First-principles data

crystal & symmetry & system & theory & remark & result \\
\hline
RuCl4(g) → Ru(s) + 2 Cl2(g) & - & - & RPBE//rev-vdW-DF2 & this method missed its lab check, putting depositions too far uphill & electronic reaction energy 1.89 eV; reaction free energy with each gas at 1 bar (200 °C) 1.38 eV; reaction free energy with each gas at 1 bar (300 °C) 1.28 eV; reaction free energy with each gas at 1 bar (400 °C) 1.18 eV \\
missing O atom near the interface of amorphous SiO$_2$ with amorphous InGaZnO$_4$, atomistic model 2 & - & 5.5 Å from interface 2 in a-InGaZnO$_4$, coordinated by 3 Ga and 1 In & TASK & one site in one model; not converged with the cell's size; a lower structure may be missing; the same calculation in HSE06 missed its lab check & effective correlation energy U (charge +1) -0.90 eV \\
β-Si$_3$N$_4$(0001) surface with 6.0 NH$_2$/nm² and 6.0 NH/nm² & - & reaction N-Hf(NH2)(NMe2)2* + NH3 → N-Hf(NH2)2(NMe2)* + HNMe2 (co-reactant's ligand exchange; following N-H* + Hf(NMe2)4 → N-Hf(NMe2)3* + HNMe2 and then N-Hf(NMe2)3* + NH3 → N-Hf(NH2)(NMe2)2* + HNMe2; the grafted Hf is bonded to one NH and one NH2 of the surface), surface cell area 1.50 nm² & RPBE//r2SCAN+rVV10 & r2SCAN+rVV10 missed its lab check on barriers & activation barrier (from the adsorbed state) 0.72 eV; transition-state energy (relative to the separated reactants) 0.51 eV; reverse barrier (from the adsorbed products) 0.32 eV; overall barrier (largest rise from any state to a later one, desorption included) 0.72 eV \\
c-Si & - & substitutional Rh impurity (Rh$_{\mathrm{Si}}$), charge 0, spin 1/2, about C3v symmetry, nucleus: Rh with 4 Si at 2.30 to 2.34 Å, part of the defect, 2.34 Å from the atom with the most spin & r2SCAN on HSE06 geometries & sensitive to the k-mesh & net spin on the atom (in its Voronoi cell) 0.217 electrons \\
gas-phase dissociative electron attachment e⁻ + YCl2(NEtMe) → YCl(NEtMe)⁻ + Cl & - & - & B2GP-PLYP-D3(BJ)//ωB97X-D3(BJ) & not checked against measurements & thermochemical threshold energy at 0 K 4.37 eV \\
PdCu4 & P42/m & r2SCAN structure & LAK + Boltzmann transport with a constant mean free path & the same calculation in r2SCAN missed its lab check & ordinary weak-field Hall coefficient at 295 K (negative if electron-like) (field along a) -1.20 ×10⁻¹⁰ m³/C; ordinary weak-field Hall coefficient at 295 K (negative if electron-like) (field along c) 1.69 ×10⁻¹⁰ m³/C; ordinary weak-field Hall coefficient at 295 K (negative if electron-like) (averaged over directions) -0.238 ×10⁻¹⁰ m³/C \\
clean (100) surface of TiN & - & reaction Mo(NtBu)2(NMe2)2 → Mo(NtBu)2(NMe2)* + NMe2* (Mo(NtBu)2(NMe2)2 = bis(tert-butylimido)bis(dimethylamido)molybdenum) at a full inhibitor layer of butanal (bound by butanal → C4H7O* + ½ H2; 5.6 per nm²), less one molecule per cell,, 1.78 nm² surface unit cell & r2SCAN+rVV10 & an unconfirmed saddle & Bader charge of the reacting Ti atom at the transition state 1.97 e; Bader charge of the reacting Mo atom at the transition state 2.13 e; Bader charge of the reacting N atom at the transition state -1.15 e \\
perovskite SrTiO3 with 1 Ti vacancy and 2 O vacancies in 4 formula units & - & lowest arrangement found, stress-free & HSE06 on r2SCAN+rVV10 geometries & not checked against measurements & energy relative to 0.75 perovskite SrTiO3 + 0.25 rock-salt SrO 533.6 meV per formula unit \\